DFT results

We ran harmonic transition-state theory on RPBE//rev-vdW-DF2 on *BHCl → *BH + *Cl over Ru(0001) and found that its decadic logarithm of the forward rate coefficient in s⁻¹ at 200 °C is 8.0, its decadic logarithm of the forward rate coefficient in s⁻¹ at 300 °C is 8.8, its decadic logarithm of the forward rate coefficient in s⁻¹ at 400 °C is 9.4 and its log10 of the reverse reaction rate per site in s⁻¹ at unit coverages and 300 °C is 5.1.
When the reaction MoCp(CO)2* → Mo(CO)2* + (Cp)* on Mo(321) is calculated with harmonic transition-state theory on optB88-vdW//rev-vdW-DF2 (remark: the same calculation in rev-vdW-DF2 missed its lab check on barriers; the saddle has no imaginary mode on a rigid slab; the barrier may be too low, as DFT didn't follow the whole path; the saddle is mainly another motion than the bond's breaking), the decadic logarithm of the forward rate coefficient in s⁻¹ at 200 °C is 10.0, the decadic logarithm of the forward rate coefficient in s⁻¹ at 300 °C is 10.5, the decadic logarithm of the forward rate coefficient in s⁻¹ at 400 °C is 10.9 and the log10 of the reverse reaction rate per site in s⁻¹ at unit coverages and 300 °C is 5.7.